amorphous In-Ga-Zn oxide (In:Ga:Zn = 10:1:1), In atom (bonded to 6 O; 3.31 Å from the defect) at an O vacancy holding one H (charge -1; as H on metal; the missing O was bonded to 3 In; nearest metals In at 2.1 Å, In at 2.2 Å, In at 2.4 Å, Ga at 2.9 Å and In at 3.5 Å) by r2SCAN (remark: such values missed their lab check, which had only other elements; a learned potential made the glass; it may ionize in a larger cell; metals trap two of the electrons, and in HSE06 such forms are almost never as stable as charge +1; includes a lasting rearrangement of the glass) => ¹¹⁵In NQCC (C_Q) -76 MHz, electric field gradient asymmetry parameter 0.12
amorphous In-Zn-O with In:Zn = 2:1, In atom (bonded to 6 O; 3.86 Å from the defect) at interstitial H (charge -1; as H on metal; nearest metals Zn at 1.6 Å, In at 2.1 Å, In at 3.1 Å, In at 3.6 Å and Zn at 3.6 Å) by HSE06 on r²SCAN geometries (remark: such values missed their lab check, which had only other elements; a learned potential made the glass; usually not the lowest form at this charge) => ¹¹⁵In NQCC (C_Q) -282 MHz
amorphous indium gallium zinc oxide with an atomic ratio of In:Ga:Zn = 5:1:6, In atom (bonded to 4 O and 1 H; to 4 O without the defect; 1.88 Å from the defect) at an O vacancy holding two H (charge 0; as two H on metals; the missing O was bonded to 2 In and 1 Ga; nearest metals Ga at 1.8 Å, In at 2.1 Å, Zn at 3.0 Å, In at 3.2 Å and Zn at 3.4 Å) by HSE06 on r²SCAN geometries (remark: such values missed their lab check, which had only other elements; a learned potential made the glass; includes a lasting rearrangement of the glass) => ¹¹⁵In NQCC (C_Q) -242 MHz
amorphous indium gallium zinc oxide with an atomic ratio of In:Ga:Zn = 4:2:3, In atom (bonded to 6 O at 2.11 to 2.23 Å), defect-free quenched configuration #6 by HSE06 on r²SCAN geometries (remark: such values missed their lab check, which had only other elements; a learned potential made the glass) => ¹¹⁵In NQCC (C_Q) -117 MHz
InGaZnO₄ in the amorphous state, In atom (bonded to 5 O; 2.71 Å from the defect) at interstitial H (charge -1; as H on metal; nearest metals Ga at 1.6 Å, In at 2.1 Å, In at 2.7 Å, Zn at 3.3 Å and In at 3.4 Å) by HSE06 on r²SCAN geometries (remark: such values missed their lab check, which had only other elements; a learned potential made the glass; usually not the lowest form at this charge) => ¹¹⁵In NQCC (C_Q) 422 MHz
amorphous indium gallium zinc oxide with an atomic ratio of In:Ga:Zn = 2:2:1, In atom (bonded to 5 O at 2.12 to 2.26 Å), defect-free quenched configuration #2 by HSE06 on r²SCAN geometries (remark: such values missed their lab check, which had only other elements; a learned potential made the glass) => ¹¹⁵In NQCC (C_Q) 243 MHz
amorphous In2O3, In atom (bonded to 6 O; 3.93 Å from the defect) at an O vacancy holding two H (charge 0; as two H on metals; the missing O was bonded to 4 In; nearest metals In at 2.0 Å, In at 2.1 Å, In at 2.9 Å, In at 3.2 Å and In at 3.6 Å) by LAK on r²SCAN geometries (remark: such values missed their lab check, which had only other elements; a learned potential made the glass; the structure isn't a minimum in HSE06) => ¹¹⁵In NQCC (C_Q) -183 MHz
amorphous indium gallium zinc oxide with an atomic ratio of In:Ga:Zn = 4:1:1, In atom (bonded to 5 O; to 6 O without the defect; 2.31 Å from the defect) at an O vacancy (charge 0; the missing O was bonded to 3 In and 1 Zn; nearest metals Zn at 1.9 Å, In at 2.0 Å, In at 2.1 Å, In at 2.3 Å and In at 3.7 Å) by HSE06 on r²SCAN geometries (remark: such values missed their lab check, which had only other elements; a learned potential made the glass; it may ionize in a larger cell) => ¹¹⁵In NQCC (C_Q) -200 MHz